Pt$_6$NiZn$_2$ in Fmmm, (001) surface plane, film thickness 11.7 Å / DFT (r2SCAN) / E$_{surf}$ 1.9 J m⁻²
TaNiAl$_2$ in P4/mmm, (110) surface plane, film thickness 8.0 Å / DFT (LDA) (remark: doubtful: it includes the strain energy of another functional's geometry) / E$_{surf}$ 2.2 J m⁻²
YbPtGe in Pnma, (010) surface, 6.5 Å film / DFT (PBEsol) / E$_{surf}$ 1.4 J m⁻²
ZrIrAs in P$\bar{6}$m2, (11$\bar{2}$0) surface plane, film thickness 6.5 Å / DFT (r2SCAN) / E$_{surf}$ 1.7 J m⁻²